Calculated properties

We ran scalar-relativistic r2SCAN on the In + Ba system (two neutral atoms in free space) (lowest electronic state found, spin-unrestricted) and found that its mean-square total spin ⟨S²⟩ at a distance of 0.8 Å is 3.76, its mean-square total spin ⟨S²⟩ at a distance of 0.9 Å is 1.76, its mean-square total spin ⟨S²⟩ at a distance of 1 Å is 0.76, its mean-square total spin ⟨S²⟩ at a distance of 1.1 Å is 0.76, its mean-square total spin ⟨S²⟩ at a distance of 1.2 Å is 0.76 and its mean-square total spin ⟨S²⟩ at a distance of 1.3 Å is 0.76. We ran r2SCAN+rVV10 on the reaction BCl3 → BCl2* + Cl* on dimerized Si(100)-(2×1) surface saturated with one H atom per dimer atom (1.18 nm² cell) (remark: not checked against measurements) and found that its annealed-surface reaction energy, separated reactants to adsorbed products is -0.18 eV. We ran HSE06 on GaN (wurtzite), Ca content 12.5% and Zr content 12.5% of cation sites (stress-free, one quasi-random Ga36Ca6Zr6N48 cell) (remark: not checked against measurements) and found that its longitudinal wave velocity along the c axis at constant electric displacement is 6.92 km/s. When the gas-phase dissociative ionization e⁻ + SiMeF → SiF + CH3⁺ + 2 e⁻ is calculated with B2GP-PLYP-D3(BJ)//ωB97X-D3(BJ) (remark: not checked against measurements), the reaction threshold energy from thermochemistry at 0 K is 12.90 eV. We ran PBE0-D3(BJ) on gaseous SiCl4(PH3) and found that its Si-Cl bond length (central atom to ligand) is 2.023 Å, its Si-P bond length (central atom to ligand) is 4.159 Å, its intrinsic atomic orbital charge on the central Si is 1.13 e and its Bader charge of the central Si atom is 2.96 e. When Zn-site Al in rhombohedral Ga1 In1 O4 Zn1 (space group R3m, rhombohedral) (in the growth that favours it most, with chemical potentials relative to the elements of -3.89 eV for Al and -0.21 eV for Zn) is calculated with r2SCAN with HSE06 band edges (remark: not checked against measurements), the formation energy in the +1 charge state with the Fermi level at the valence band maximum is -2.74 eV and the defect formation energy E^f for a mid-gap Fermi level is -1.22 eV. We ran HSE06 on r2SCAN+rVV10 geometries on dysprosium-doped HfO2, monoclinic P21/c polymorph, 6.25% cation-site substitution, 1.56% of O sites vacant as compensation (stress-free, one quasi-random Hf30Dy2O63 cell) (remark: not checked against measurements; 4f levels left out) and found that its calculated bandgap energy (counting any defect levels) is 5.38 eV. We ran r2SCAN+rVV10 on pyridine adsorbed on GaN(0001), with OH on three in four of the top Ga atoms and H2O on the rest (coverage 0.95 per nm², intact) (remark: the slab has an unscreened polarization field; the surface is metastable, as it has a lower form) and found that its Q_Bader(adsorbate), net is 0.22 e and its adsorption-induced vacuum level shift is -1.39 eV. When the decomposition of chemisorbed or physisorbed AlH(CH3)Cl to surface-bound AlH(CH3) and Cl on Al/Rh-terminated RhAl(110) is calculated with harmonic transition-state theory on RPBE//rev-vdW-DF2, the log10 of the forward rate constant in s⁻¹ at 200 °C is 11.0, the log10 of the forward rate constant in s⁻¹ at 300 °C is 11.3, the log10 of the forward rate constant in s⁻¹ at 400 °C is 11.5 and the log10 γ at 300 °C, γ = reaction probability per gas-surface collision is 0.0. We ran a mean-field microkinetic model on r2SCAN+rVV10//rev-vdW-DF2 (worse than guessing on published processes) on Ru thermal ALD on Ru(0001) with Ru(TMM)(CO)3 as the precursor and (CH3)2NNH2 as the co-reactant (doses: 10 Pa for 2 s then 100 Pa for 10 s, with 5 s purges, tmm: trimethylenemethane) (remark: this model missed its lab check; the model has no sink for the precursor's carbon, so any that stays limits growth; unlimited, CVD-like growth from an endless supply of gas, with solid C favoured; the precursor alone deposits more if its residues can form a compound) and found that its net Ru gain per ALD cycle at a substrate temperature of 400 °C is 1.1 atoms/nm². We ran ωB97M-V without VV10//ωB97X-D3(BJ) on gaseous Hmmp (name: 1-methoxy-2-methyl-2-propanol) and found that its electric dipole moment is 2.30 D and its isotropic static electronic polarizability is 11.2 Å^3. We ran r2SCAN+rVV10 on r2SCAN geometries on one excess Mo atom in organosilicate low-k dielectric (SiCOH) with 1/4 of bridges as CH2 (charge 0, mean over cells) (remark: not checked against measurements; the glass is a bond-switching model; an electronic state is unsure; a lower path may be missing) and found that its energy barrier to migrate 10 Å from the most stable site is 3.07 eV. When the dissociation of Al(N(CH3)2)F* into AlF* and N(CH3)2* on Al/Ni-terminated NiAl(110) is calculated with rev-vdW-DF2, the breaking Al-N bond distance at the TS is 2.85 Å, the modulus of the imaginary harmonic frequency of the transition structure on a rigid slab is 131 cm^-1, the net charge on the adsorbate at the saddle point (Bader partitioning) is 0.04 e and the zero-point energy correction to the forward activation energy is -0.04 eV. We ran r2SCAN+rVV10 on the reaction MoH(C5H5)2* + H2 → MoH2(C5H5)2* + H* (with that H on an atom that held the fragment) on amorphous SiO2 with 4.1 OH per nm², carrying the product of O-H* + MoCp2H2 → O-MoH(C5H5)2* + H2 (1.45 nm² cell) (remark: not checked against measurements; an approximate top, which may be no true saddle; one patch of a glass that a learned potential made; the precursor's own reaction is doubtful; the slab has a lower form) and found that its activation barrier from the adsorbed state is 1.22 eV and its ΔETS (vs. separated reactants) is 1.08 eV. When O in the core of the Σ5 (001) CSL twist boundary in bcc Mo (interstitial, 2.01 solute atoms per nm²) is calculated with LAK + Landauer transport (remark: the same calculation in r2SCAN missed its lab check on pure metals' clean boundaries; may not be converged), the excess specific resistance relative to the clean boundary is 0.32 fΩ m², the area-normalized resistance is 1.51 fΩ m², the ⟨R⟩, average electron reflection probability is 64.4 % and the Landauer conductance per unit cross-sectional area is 0.4257 ×10¹⁵ S/m². When gaseous GeMe2(SiH3)⁺ (singlet, cation of: dimethyl(silyl)germanium) is calculated with ωB97X-D3(BJ), the E_ZPE is 2.663 eV. We ran optB88-vdW//r2SCAN+rVV10 on HfCl4 adsorbed on a full inhibitor layer of benzenethiol (bound by PhSH + NH2* → C6H5S* + NH3; 3.4 per nm²), less one molecule per cell, on amorphous Si3N4 with 4.3 NH2 and 4.3 NH per nm² (1.16 nm² cell) (remark: not checked against measurements; one patch of a glass that a learned potential made; the slab has a lower form) and found that its E_ads of the molecule (negative = bound) is -1.38 eV. We ran r2SCAN+rVV10 on rutile TiO2 with 1 Y for Ti and 1 interstitial H in 16 formula units (lowest arrangement found, stress-free, space group P1, the ideal rutile cell's axes a ≤ b) (remark: not checked against measurements; the rutile cell can't hold a distortion that may lower it) and found that its a is 4.587 Å, its unit cell parameter b is 4.661 Å, its c-axis length is 2.991 Å, its volume per f.u. is 31.98 Å^3 and its largest deviation of α, β or γ from 90° is 0.9 degrees. When gaseous W(CO)(NH3) (name: ammine(carbonyl)tungsten) is calculated with ωB97M-V//ωB97X-D3(BJ) (remark: not checked against measurements; spin-contaminated), the EA (vertical) is 0.24 eV, the electron affinity (adiabatic) is 0.42 eV and the VDE (anion) is 0.55 eV. When 6.25 cat.% La + 6.25 cat.% Sc co-doped tetragonal HfO2 (P42/nmc) with compensating O vacancies on 3.12% of O sites (stress-free, one quasi-random Hf28La2Sc2O62 cell) is calculated with HSE06 on r2SCAN+rVV10 geometries (remark: not checked against measurements; the tetragonal cell is distorted, and is tetragonal only on average), the HOMO energy relative to the polar Pca2_1 phase, anion-aligned is -0.08 eV and the lowest unoccupied level relative to that of the polar Pca21 phase, aligned at the anions is 0.78 eV. When a freestanding HfO2 membrane with (100) faces and 8 cation layers, derived from the tetragonal P42/nmc polymorph (indexed on a 3.6 × 3.6 × 5.2 Å cell, with 1 × (O added as a peroxide) on each face per 37 Å² cell) is calculated with LDA on r2SCAN+rVV10 geometries (remark: not checked against measurements; it may have no barrier to the lower form; only metastable), the specific surface energy (mean of both faces, relative to the crystal and free O2 at 0 K) is 1.65 J/m², the energy with respect to the bulk monoclinic (P21/c) phase and isolated O2 at 0 K is 587.3 meV per cation and the abs. face-to-face vacuum-level offset is 0.00 eV. When gaseous FeCl(CO)4 (name: tetracarbonylchloroiron) is calculated with ωB97X-D3(BJ), the E_ZPE is 0.945 eV. When an O vacancy holding one H in amorphous In-Ga-Zn oxide (In:Ga:Zn = 2:1:2) (charge -1, with H bonded to Ga at 1.71 Å, Ga at 1.87 Å, and 2.45 Å from the nearest O) is calculated with r²SCAN (remark: a learned potential made the glass; this method's wavenumbers just missed their lab check), the highest harmonic vibrational frequency of H is 1473 cm^-1 and the Bader net charge on hydrogen is -0.49 e. We ran r2SCAN with spin–orbit coupling on rhombohedral Hf1 Ni3 (space group R-3m, rhombohedral) (r2SCAN structure) and found that its mean Fermi velocity vF is 3.95 ×10⁵ m/s.